Calculated properties

Calculations on rhombohedral HfInSe2 in R-3m with DFT-r2SCAN yield a volume per atom of 27.7 Å³ per atom.
Calculations on tetragonal TaWMoRh in P4mm with HSEsol yield a volume per atom of 15.4 Å³ per atom.
With DFT-r2SCAN, we obtain for rhombohedral KLuO2 in R-3m a volume per atom of 15.2 Å³ per atom.
Calculations on Zr3Ti3Te4 in Amm2 (+1% uniaxial strain along [100]) with rVV10 yield a volume per atom of 24.7 Å³ per atom.
With PET-OMAD-S (machine-learned potential), we obtain for cubic Ag3As in Pm-3m a volume per atom of 29.5 Å³ per atom.
Calculations on orthorhombic Hf2TiRu3Fe3Pb3 in Imm2 with DFT-r2SCAN yield a volume per atom of 15.9 Å³ per atom.
Calculations on cubic V8N in Fm-3m with DFT-PBEsol yield a volume per atom of 12.5 Å³ per atom.
With MS1, we obtain for cubic Sc6Al2CN in Fm-3m a volume per atom of 18.0 Å³ per atom.
Calculations on antiperovskite Mg3NSb (-0.8% biaxial strain in the (001) plane) with vdW-DF-cx yield a volume per atom of 16.7 Å³ per atom.
With DFT-HSE06, we obtain for orthorhombic CdGePSb in I212121 a volume per atom of 26.7 Å³ per atom.
With DFT-PBEsol, we obtain for rhombohedral CuCNSe in R3m a volume per atom of 19.2 Å³ per atom.
With optB88-vdW, we obtain for monoclinic La2NiIr in Cm a volume per atom of 26.8 Å³ per atom.